When Lu$_{14}$ZrTe$_{18}$ (P1) is calculated with RPBE (remark: −0.70 eV and −0.45 eV on other faces), the RPBE-calculated hydrogen adsorption energy ΔE_H* is -0.43 eV.
We ran RPBE on orthorhombic NiGe(011) (Pnma) (slab: large) and found that its RPBE-calculated hydrogen adsorption energy ΔE_H* is 0.00 eV, its RPBE adsorption energy of CH$_3$ is 0.45 eV and its E$_{ads}$(H) − E$_{ads}$(CH$_3$) (RPBE) is -0.44 eV.
We ran RPBE on Mo$_2$GaB$_2$(001) (I-4m2) (slab: large) and found that its RPBE-calculated hydrogen adsorption energy ΔE_H* is -0.24 eV.
We ran RPBE on Cs$_2$NiPd$_{29}$S$_4$(001) (P1) and found that its RPBE-calculated hydrogen adsorption energy ΔE_H* is 0.02 eV.